[GGA-PBEsol] Na2SCl4IBr (space group I4): lowest optical phonon at the zone centre (negative if imaginary) = 26.70 cm⁻¹, mean electronic relative permittivity = 5.088, long-wavelength refractive index (mean over directions) = 2.256, birefringence (extraordinary less ordinary index) = 0.842
[HSE] Ni1 Ru1 W2 (space group Pmm2): lowest optical phonon at the zone centre (negative if imaginary) = 43.45 cm⁻¹
[WC] L21 InLaAg2: lowest optical phonon at the zone centre (negative if imaginary) = 83.98 cm⁻¹
[r²SCAN] As2 Ga6 P1 Sb3 (space group P3m1): lowest optical phonon at the zone centre (negative if imaginary) = 34.20 cm⁻¹, mean lattice thermal conductivity at 300 K = 18.38 W/(m K), lattice thermal conductivity across the c axis at 300 K = 20.80 W/(m K), mean lattice thermal conductivity at 300 K with a single isotope of each element = 18.78 W/(m K)